First-principles data

Compound; System; Method; Remark; ¹⁷O quadrupole coupling constant (C_Q) [MHz]
InGaZnO4 in the amorphous state; "O atom (bonded to 1 In, 1 Ga and 1 Zn; 3.56 Å from the defect) at an O vacancy (charge +2; the missing O was bonded to 1 Ga and 2 Zn; nearest metals Zn at 2.3 Å, Zn at 3.0 Å, Ga at 3.4 Å, Zn at 3.5 Å and Ga at 3.6 Å)"; LAK on r2SCAN geometries; "such values missed their lab check; a learned potential made the glass; includes a lasting rearrangement of the glass"; 3.64